First-principles data

With r2SCAN, we obtain for CaPd2As2 (space group I4/mmm) a line resistivity at 8 nm linewidth and 300 K (square cross-section, r2SCAN) of 26.7 micro-ohm cm.

With r2SCAN, we obtain for ScCu2Si2 (space group I4/mmm) a line resistivity at 8 nm linewidth and 300 K (square cross-section, r2SCAN) of 34.1 micro-ohm cm.

Calculations on Mg2Rh3Al2 (space group I4/mmm) with r2SCAN yield a line resistivity at 8 nm linewidth and 300 K (square cross-section, r2SCAN) of 29.8 micro-ohm cm.

Calculations on Ba2Pd (space group R-3m) with r2SCAN yield a line resistivity at 8 nm linewidth and 300 K (square cross-section, r2SCAN) of 73.7 micro-ohm cm.

With r2SCAN, we obtain for LaIrSi3 (space group I4mm) a line resistivity at 8 nm linewidth and 300 K (square cross-section, r2SCAN) of 44.8 micro-ohm cm.

With r2SCAN, we obtain for Rb2K5BH4 (space group I-4m2) a line resistivity at 8 nm linewidth and 300 K (square cross-section, r2SCAN) of 28.4 micro-ohm cm.

Calculations on Sr2RhH6 (space group Fm-3m) with r2SCAN yield a line resistivity at 8 nm linewidth and 300 K (square cross-section, r2SCAN) of 44.9 micro-ohm cm.

With r2SCAN, we obtain for YInSn2 (space group P4/mmm) a line resistivity at 8 nm linewidth and 300 K (square cross-section, r2SCAN) of 29.6 micro-ohm cm.